First-principles data

zincblende CdS [F4̄3m], Mn interstitial defect by r2SCAN meta-GGA -> closest manganese–sulfur distance, charge state +2 2.44 Å